We ran HSE06 on r²SCAN geometries on an added Sb atom in a-Al<sub>2</sub>O<sub>3</sub> (q = +1 e, averaged over the simulation cells) (remark: not checked against measurements; a learned potential made the glass; a lower path may be missing) and found that its effective migration barrier over 10 Å, measured from the lowest site is 4.53 eV. When an extra Na atom in amorphous Si4O5N2 (charge 0, mean over cells) is calculated with DD-PBE0 on r²SCAN geometries (remark: not checked against measurements; a learned potential made the glass; charge or spin leaves the guest in some cells), the effective migration barrier over 10 Å, measured from the lowest site is 1.41 eV. We ran PBEsol on r²SCAN geometries on an added Ge atom in a-SiO<sub>2</sub> (q = 0 e, averaged over the simulation cells) (remark: not checked against measurements; a learned potential made the glass; an electronic state is unsure) and found that its effective migration barrier over 10 Å, measured from the lowest site is 1.84 eV. When an extra La atom in amorphous sp²-bonded BN (q = +1 e, averaged over the simulation cells) is calculated with r²SCAN+rVV10 on r²SCAN geometries (remark: not checked against measurements; the glass is a bond-switching model; charge or spin leaves the guest in some cells; a lower path may be missing), the effective migration barrier over 10 Å, measured from the lowest site is 3.98 eV. We ran DD-PBE0 on r²SCAN geometries on an added Mo atom in a-Ga<sub>2</sub>O<sub>3</sub> (q = +4 e, averaged over the simulation cells) (remark: not checked against measurements; a learned potential made the glass; a saddle is unconfirmed; a lower path may be missing) and found that its effective migration barrier over 10 Å, measured from the lowest site is 5.26 eV. We ran r²SCAN on an added Cu atom in a-MgAl<sub>2</sub>O<sub>4</sub> (q = 0 e, averaged over the simulation cells) (remark: not checked against measurements; a learned potential made the glass; charge or spin leaves the guest in some cells) and found that its effective migration barrier over 10 Å, measured from the lowest site is 1.90 eV. When an extra Na atom in amorphous SiO2 with one OH group to six Si (charge +1, mean over cells) is calculated with PBEsol on r²SCAN geometries (remark: not checked against measurements; the glass is a bond-switching model), the effective migration barrier over 10 Å, measured from the lowest site is 0.52 eV. We ran PBEsol on r²SCAN geometries on an extra Al atom in hydrogenated amorphous silicon carbide (SiC:H) with 42% H (charge +1, mean over cells) (remark: not checked against measurements; the glass is a bond-switching model; a lower path may be missing) and found that its effective migration barrier over 10 Å, measured from the lowest site is 2.53 eV. When an added Ag atom in a-Na<sub>2</sub>Si<sub>2</sub>O<sub>5</sub> (q = +1 e, averaged over the simulation cells) is calculated with HSE06 on r²SCAN geometries (remark: not checked against measurements; a learned potential made the glass), the effective migration barrier over 10 Å, measured from the lowest site is 1.13 eV. We ran PBEsol on r²SCAN geometries on an added Sn atom in a-Al<sub>2</sub>O<sub>3</sub> (q = +2 e, averaged over the simulation cells) (remark: not checked against measurements; a learned potential made the glass; a lower path may be missing) and found that its effective migration barrier over 10 Å, measured from the lowest site is 4.27 eV. When an added Cu atom in a-La<sub>2</sub>Si<sub>2</sub>O<sub>7</sub> (q = +1 e, averaged over the simulation cells) is calculated with r²SCAN+rVV10 on r²SCAN geometries (remark: not checked against measurements; a learned potential made the glass; a lower path may be missing), the effective migration barrier over 10 Å, measured from the lowest site is 1.63 eV. We ran HSE06 on r²SCAN geometries on an extra Mg atom in PSG with P:Si = 1:8 (q = 0 e, averaged over the simulation cells) (remark: not checked against measurements; the glass is a bond-switching model; a lower path may be missing) and found that its effective migration barrier over 10 Å, measured from the lowest site is 2.99 eV. We ran r²SCAN+rVV10 on r²SCAN geometries on an added Cu atom in a-HfO<sub>2</sub> (q = +1 e, averaged over the simulation cells) (remark: not checked against measurements; a learned potential made the glass; a lower path may be missing) and found that its effective migration barrier over 10 Å, measured from the lowest site is 2.34 eV. When an additional lanthanum atom in an a-C:H matrix with 36 atomic percent hydrogen (q = 0 e, averaged over the simulation cells) is calculated with r²SCAN (remark: not checked against measurements; the glass is a bond-switching model; charge or spin leaves the guest in some cells; a lower path may be missing), the effective migration barrier over 10 Å, measured from the lowest site is 2.51 eV. We ran r²SCAN+rVV10 on r²SCAN geometries on one additional Mo atom in an amorphous SiOₓ network with x = 1.5 (q = 0 e, averaged over the simulation cells) (remark: not checked against measurements; the glass is a bond-switching model; an electronic state is unsure) and found that its effective migration barrier over 10 Å, measured from the lowest site is 3.92 eV. When an added Li atom in a-Zn<sub>2</sub>SiO<sub>4</sub> (q = +1 e, averaged over the simulation cells) is calculated with PBEsol on r²SCAN geometries (remark: not checked against measurements; a learned potential made the glass; a lower path may be missing), the effective migration barrier over 10 Å, measured from the lowest site is 1.06 eV.